Computed values

crystal  space group  case  functional  remark  result
monoclinic Co7PdSi2Ge2  Pm  neutral germanium vacancy defect (VGe) (site 2 of 2), 24-atom host supercell  r²SCAN+rVV10  -  density of states within about 0.4 eV of the Fermi level 0.580 states/eV per atom; spin polarisation near the Fermi level -41.59 %; net spin moment of the cell 16.29 μB; largest spin moment on one atom 1.784 μB
SnTe5  P2/m  (100) surface, 21.9 Å film  HSE  -  calculated band gap 0.00 eV
orthorhombic ZrO2  Pca21  indium atom occupying a zirconium lattice site (InZr), 1 in every 8 substituted  GGA-PBEsol  -  net spin moment of the cell 0.999 μB; largest spin moment on one atom 0.135 μB
triclinic NbTa2Hf3C6  P-1  neutral hafnium vacancy defect (VHf) (site 1 of 2), 24-atom host supercell  r²SCAN  -  density of states within about 0.4 eV of the Fermi level 0.199 states/eV per atom
orthorhombic Ga2PtLa  Cmcm  (100) surface plane, 8.7 Å thin film  HSE  -  calculated band gap 0.00 eV
LaAu7Zn5  C2  Pt substituting for Au (next to 9 Au, 1 La and 4 Zn), 1 in 14  r²SCAN  -  lattice constant a 10.49 Å; lattice constant b 9.161 Å; lattice constant c 5.292 Å; mean distance from the doped site to its 14 nearest neighbours 3.035 Å; change in volume per atom -0.577 %
TiCoGa2  Cmcm  (001) surface, 12.3 Å film  r²SCAN  -  mean distance to the nearest neighbour 2.411 Å; distance between the film's outermost nuclei 11.69 Å; shortest distance between two atoms 2.348 Å
rhabdophane-type LaPO4  -  neutral phosphorus self-interstitial (P(i)), supercell size: 36 atoms, reference: pure elements  DFT-LDA  doubtful: it includes the strain energy of another functional's geometry  defect formation energy 3.24 eV
Ni3Cu  C2/m  (010) surface, 7.4 Å film  vdW-DF2  doubtful: it includes the strain energy of another functional's geometry  surface energy 1.50 J/m2
trigonal GaCu4Pd7  P-3m1  (10-10) surface plane, 11.0 Å thin film  HISS  -  density of states within about 0.2 eV of the Fermi level 0.251 states/eV per atom
monoclinic Cu6Ni5Rh  P2/m  (001) surface plane, 12.3 Å thin film  GGA-PBEsol  -  surface energy 1.99 J/m2
tetragonal NbTa7  I4/mmm  -  PET-MAD-S 1.6 (machine-learned potential)  -  bulk modulus 131 GPa
Cd2In2O5  R3m  (11-20) surface, 5.3 Å film  DFT-LDA  doubtful: it includes the strain energy of another functional's geometry  surface energy 1.12 J/m2
La4Pt3Au  Pmm2  neutral La interstitial, 32-atom cell, from the pure elements  HSE  doubtful: it includes the strain energy of another functional's geometry  defect formation energy 2.41 eV
CaBi2O4  C2/m  (001) surface, 18.3 Å film  HSE  -  mean distance to the nearest neighbour 2.161 Å; distance between the film's outermost nuclei 16.24 Å; shortest distance between two atoms 2.087 Å
trigonal ZrHfAsP  P-3m1  -  MACE-MPA-0 (machine-learned potential)  -  shear modulus (Hill average) 86.60 GPa; Young's modulus (Hill average) 213.3 GPa; elastic constant C11 216.8 GPa; elastic constant C12 66.20 GPa; elastic constant C13 98.63 GPa; elastic constant C33 239.8 GPa